DD-r2SCAN run on diamond cubic silicon (Fd-3m, No. 227), Ga-In pair (Ga_Si–In_Si), total spin moment of 0 μB in the 0 charge state and 1 μB in the -1 charge state finished: ΔQ in the one-dimensional configuration coordinate diagram (0/-1) = 2.21 amu^½ Å, peak atomic displacement for the 0/-1 charge-state pair = 0.15 Å
r2SCAN meta-GGA run on 4H-SiC (P63mc), P on C's site next to interstitial H, on the quasi-cubic site of C, net spin 0 μB at charge +2 and 1 μB at charge +1, in a metastable form at charge +1 (remark: one charge is never the lowest (negative U); it has rearranged away from the named sites; the pair isn't bound at some charges) finished: ΔQ in the one-dimensional configuration coordinate diagram (+2/+1) = 1.22 amu^½ Å, peak atomic displacement for the +2/+1 charge-state pair = 0.49 Å
DD-r2SCAN run on α-alumina (R-3c, No. 167), C-vacancy pair (C_O–V_O), total spin moment of 0 μB in the 0 charge state and 1 μB in the -1 charge state finished: ΔQ in the one-dimensional configuration coordinate diagram (0/-1) = 2.02 amu^½ Å, peak atomic displacement for the 0/-1 charge-state pair = 0.21 Å
HISS run on IGZO (P2/m, No. 10), Sn-vacancy pair (Sn_Ga–V_In), ordered cation arrangement, at the In site with 6 O nearest neighbours, mean distance 2.19 Å, net magnetization 2 μB in charge state +2 and 1 μB in charge state +1 (remark: the same atoms are lower as another defect) finished: ΔQ in the one-dimensional configuration coordinate diagram (+2/+1) = 3.15 amu^½ Å, peak atomic displacement for the +2/+1 charge-state pair = 0.21 Å
HISS run on monoclinic hafnium oxide (P21/c, No. 14), interstitial Ni (Ni_i), total spin moment of 0 μB in the 0 charge state and 1 μB in the -1 charge state (remark: one charge is never the lowest (negative U)) finished: ΔQ in the one-dimensional configuration coordinate diagram (0/-1) = 2.69 amu^½ Å, peak atomic displacement for the 0/-1 charge-state pair = 0.18 Å